## 5-fold site on the FeF₃(011̄2) surface, top Fe atom (originally bonded to 5 F) carrying 1 Cl (the surface has 1 F fewer), A = 1.33 nm² per surface cell
r2SCAN+rVV10 results
remark: a state may be metastable
Bader partial charge on the iron atom: 2.04 e
outward relaxation of the Fe atom: 0.13 Å
shortest bond distance from the Fe atom to the surface: 1.90 Å
CN of Fe to the surface (remaining bonds, excluding ligands): 5